PBEsol (partly with r2SCAN force constants) + T-matrix and Boltzmann transport predicts that an antimony substitutional on gallium (Sb_{Ga}) in α-gallium(III) nitride (net charge +1, 1 unpaired e⁻, 1E20 defects/cc, free-carrier scattering omitted) (remark: the same calculation in r2SCAN missed its lab check on dopants that give free carriers; leaves out scattering by the defect's spin or reorientation) has a mean phonon-defect scattering rate from the mass change alone (1 THz) of 0.029 ns⁻¹, a mean phonon-defect scattering rate from the mass change alone (1.5 THz) of 0.17 ns⁻¹, a mean phonon-defect scattering rate from the mass change alone (2 THz) of 0.64 ns⁻¹, a mean phonon-defect scattering rate from the mass change alone (3 THz) of 6.7 ns⁻¹, a mean phonon-defect scattering rate from the mass change alone (4 THz) of 45 ns⁻¹ and a mean phonon-defect scattering rate from the mass change alone (6 THz) of 20 ns⁻¹.